Simulation summary

unsupported 8-cation-layer (011) slab cleaved from ferroelectric o-Hf₀.₅Zr₀.₅O₂ (Pca21), polar axis c, Hf and Zr in alternate planes, at +3% biaxial strain, bare, faces named by its polarization as cut; r2SCAN+rVV10 (remark: not checked against measurements; the film left that phase as it relaxed, and what it became depends on the search); mean bond length in cation layer 1 (counted from the polarization's positive face) 2.118 Å; mean bond length in cation layer 2 (counted from the polarization's positive face) 2.137 Å; mean bond length in cation layer 3 (counted from the polarization's positive face) 2.111 Å; mean bond length in cation layer 4 (counted from the polarization's positive face) 2.120 Å; mean bond length in cation layer 5 (counted from the polarization's positive face) 2.120 Å; mean bond length in cation layer 6 (counted from the polarization's positive face) 2.111 Å
vacuum-separated ZrO₂ (1̄01) slab containing 8 cation layers and constructed from the monoclinic structure (space group P21/c), bare slab, in-plane cell relaxed, areas from the unrelaxed cell; r2SCAN+rVV10 (remark: not checked against measurements); mean bond length in cation layer 1 (counted from the surface, mean of both faces) 2.046 Å; mean bond length in cation layer 2 (counted from the surface, mean of both faces) 2.143 Å; mean bond length in cation layer 3 (counted from the surface, mean of both faces) 2.163 Å; mean bond length in cation layer 4 (counted from the surface, mean of both faces) 2.145 Å
unsupported 5-cation-layer HfO₂ (101) slab cleaved from the tetragonal P42/nmc phase, Miller indices refer to a 3.6 × 3.6 × 5.2 Å cell, 1 O per 45 Å² cell on each surface replaced by 2 F each; r2SCAN+rVV10 (remark: not checked against measurements; it may have no barrier to the lower form; only metastable); mean bond length in cation layer 1 (counted from the surface, mean of both faces) 2.107 Å; mean bond length in cation layer 2 (counted from the surface, mean of both faces) 2.142 Å; mean bond length in cation layer 3 (counted from the surface, mean of both faces) 2.145 Å